Calculated properties

Compound, Case, Method, Remark, d_avg of the bonds involved in the stretching mode [Å]
"OH/H-terminated Si(100)-(2×1) (one of each per dimer, all OH on the same side of the dimer row)", "band of the antisymmetric C-H stretch of CH3 bonded to N (the lower in wavenumber of 2 such; 4 modes per cell) at the reacting site after the step O-H* + Hf(NEtMe)4 → O-Hf(NEtMe)3* + HNEtMe, slab model with a cell area of 1.2 nm²", rev-vdW-DF2, the product may have lower forms, 1.109
Q³ α-cristobalite SiO2(101) surface (4.9 SiOH nm⁻²), "band of the O-H stretch of OH bonded to Si (one mode per cell) at the reacting site after the step O-H* + Hf(OMe)4 → O-Hf(OMe)3* + MeOH, slab model with a cell area of 1.6 nm²", PBEsol, the product may have lower forms, 0.973